{"compound": "Heusler HoPd₂Sb", "method": "r2SCAN", "volume [Å³/atom]": 19.2}